Computed values

Crystal  Space group  Case  Functional  Electronic density of states near the Fermi level (within about 0.2 eV) [states/eV per atom]
ordered HgCaAs0.5Sb0.5  P4mm  at the lattice parameters of Na2Ca2AsSb  DFT (PBE)  0.567
LiPt4Au2Cd  Pmmm  +1.2% (001) biaxial strain  r2SCAN meta-GGA  0.417